DFT results

PBE run on EuMoO3 [Pm-3m] finished: shear modulus G = 65 GPa, Young's modulus E = 174 GPa
r2SCANh run on MgBeH4 [C2221] finished: magnetic moment = 0.0 μ_B/atom
HSE06 run on Li2GeN2 [P21/c] finished: calculated Eg^dir = 4.24 eV
r2SCAN run on ScIrInAl4 [P4/mmm] finished: average volume per atom = 18 Å3/atom
r2SCAN run on La2Al3I12Cl3 [R32] finished: average volume per atom = 67 Å3/atom
r2SCAN run on KInTe2 [I4/mcm] finished: heat of formation = -0.9 eV per atom
r2SCAN run on Ca7As3 [P63mc] finished: ρ_calc = 2.82 g/cm^3, atomisation energy per atom = 3.34 eV per atom
r2SCAN+U+rVV10 run on HgMnWBr7 [C2] finished: average volume per atom = 30 Å3/atom
r2SCAN run on Cu2Ti2O5 [C2/m] finished: high-frequency dielectric constant ε∞ (r2SCAN) = 6.95
PBE run on Ta3W2Co3B [P63/mcm] finished: average volume per atom = 14 Å3/atom
HSE06 run on Tl2AgBS3 [R3] finished: calculated energy gap = 2.7 eV
r2SCANh run on Ca3BN3 [P4/mmm] finished: heat of formation = -1.3 eV per atom
r2SCAN run on PrPt [Cmcm] (remark: 4f moments left out) finished: magnetic moment = 0.0 μ_B/atom
PBE run on Tb3Nb2B10 [P6/mmm] finished: average volume per atom = 11 Å3/atom
r2SCAN run on Sr2HfZrO6 [Fm-3m] finished: magnetic moment = 0.0 μ_B/atom
PBE run on HoRu2Ge2 [I4/mmm] finished: heat of formation = -0.6 eV per atom